crystal; space group; case; theory; minimum swap energy ΔE_swap over pairs of unlike atoms [eV]
ZnMgCa; Amm2; -; r²SCAN; -0.10
Ni16Mg6Si7; Fm-3m; -; r²SCAN; 1.69
In2Au2Sr; Pnma; -; r²SCAN; 0.72
LaMnSi2; Cmcm; -; r²SCAN; 1.47
InSnSe3; P-31m; elements: metals; r2SCAN+rVV10; 0.46
Be2Pd; Fddd; -; r²SCAN; 1.69
ZnCd2; Fm-3m; -; r²SCAN; 0.24
Mn4BaRbAs4; P4/mmm; -; r²SCAN; -0.11